First-principles data

Within r²SCAN ΔSCF on r²SCAN+rVV10 geometries, a C atom (in C6H14O2Ti; bonded to H, O and 2 C; C-O 1.42 Å, C-C 1.52 Å) of the adsorbed product of the step O-H* + O-Ti(OiPr)3* → (O)2Ti(OiPr)2* + iPrOH (earlier: Ti(OiPr)4 binds at O-H and loses OiPr as iPrOH) on hydroxylated monoclinic HfO2(-111), with 2.3 terminal OH and 2.3 bridging OH per nm² (coverage 0.76 per nm²) (remark: not checked against measurements; the product may have lower forms) is found to have a core-level C 1s binding-energy shift (relative to C bonded to H, O and 2 C in gaseous Ti(OiPr)4) of -0.10 eV, an initial-state part of the C 1s shift (relative to C bonded to H, O and 2 C in gaseous Ti(OiPr)4) of 0.71 eV and a final-state (screening) part of the C 1s shift (relative to C bonded to H, O and 2 C in gaseous Ti(OiPr)4) of -0.81 eV.
Within PBEsol ΔSCF on r²SCAN+rVV10 geometries, a C atom (in C12H15HfO; bonded to H, 2 C and Hf; one of 8 alike) of the adsorbed product of the step O-Hf(MeCp)2(OMe)* + H2O → O-Hf(MeCp)2(OH)* + MeOH (earlier: Hf(MeCp)2Me(OMe) binds at O-H and loses Me as CH4) on (101) surface of α-cristobalite SiO2 with a single-silanol density of 4.9 nm⁻² (coverage 0.61 per nm²) (remark: not checked against measurements; the product may have lower forms) is found to have a core-level C 1s binding-energy shift (relative to C bonded to H, 2 C and Hf in gaseous Hf(MeCp)2Me(OMe), a mean over 4 such atoms) of 0.42 eV.